Calculated properties

We ran hybrid DFT (HSE06) on a Zr-for-Y substitution (site 1 of 2) in Y₃Sc₄N₇ (space group R3̄m) (1 out of 9) (remark: doubtful: it includes the strain energy of another functional's geometry) and found that its substitutional energy is -0.75 eV. We ran DFT (PBEsol) on a Fe-for-Ru substitution in SrRu₂GeP (space group I4mm) (1 out of 10) and found that its density of states N(E) averaged over approximately EF ± 0.4 eV is 0.493 states/eV per atom. We ran DFT (LDA) on FeCo₅ (space group P6̄2m) and found that its total magnetic moment per atom is 1.65 μ_B/atom. When neutral antisite Cu on the In sublattice (10-fold site) in CuIn₂ (space group I4₁/acd) (In-rich environment, 24 atoms per supercell) is calculated with hybrid DFT (HSE06) (remark: doubtful: it includes the strain energy of another functional's geometry), the ΔEf is 0.83 eV. When Nb substituting for Zn in rock-salt ZnO (space group Fm-3m) (1 in 16) is calculated with vdW-DF-cx (remark: doubtful: it includes the strain energy of another functional's geometry), the substitutional energy is 1.01 eV. We ran MS-B86bl on Ba₂Sr₂Zn₃F₁₄ (space group P3) and found that its theoretical energy band gap is 5.39 eV. We ran DFT (LDA) on Sn substituting for Si (next to 1 C) in GeSi6C (space group Amm2) (1 in 24) (remark: doubtful: it includes the strain energy of another functional's geometry) and found that its substitutional energy is 0.80 eV. When AgBC4P3N (space group R3m) is calculated with hybrid DFT (HSE06), the theoretical density is 1.800 g/cm³, the ⟨dNN⟩ is 1.528 Å, the unit-cell edge length a is 9.188 Å, the unit-cell edge length c is 10.36 Å, the ⟨dNN⟩ for N is 1.153 Å and the ⟨dNN⟩ for P is 1.535 Å. We ran r2SCAN-L on a neutral Pd vacancy (site 1 of 5) in ZrPd12Bi3 (space group P4/mmm) (32-atom cell, from the pure elements) (remark: doubtful: it includes the strain energy of another functional's geometry) and found that its ΔEf is 1.88 eV. We ran r2SCAN+D3(BJ) on a 2D form of Hf₂S₂SeTe (space group Pm) (1-layer) and found that its CBM depth below vacuum is 5.04 eV. When the (100) surface plane of SnHg₃S₄ (space group I4̄2m) (15.0 Å slab) is calculated with optB88-vdW, the CBM depth below vacuum is 4.25 eV. When the (100) surface of MnCo5Ga2 (space group I4/mmm) (6.0 Å film) is calculated with DFT (r2SCAN), the surface formation energy is 1.90 J/m^2. We ran DFT (PBEsol) on the (101̄0) surface plane of RhAl₂ (space group P6̄2m) (6.1 Å slab) and found that its surface formation energy is 1.86 J/m^2. When Ba₆TiO₈ (space group Fm3̄m) is calculated with rigid-ion Morse (force field), the Poisson's ratio (Hill) is 0.259, the polycrystalline P-wave velocity is 4.427 km/s, the transverse sound velocity vt of the polycrystalline aggregate is 2.525 km/s and the θD^el is 305.1 K. We ran hybrid DFT (HSE06) on the (110) surface of Ta3Nb4Mn (space group P4/mmm) (4.5 Å film) and found that its theoretical energy band gap is 0.00 eV. We ran DFT (PBEsol) on Ti₈AlSb₂ (space group C2/m) and found that its theoretical energy band gap is 0.00 eV.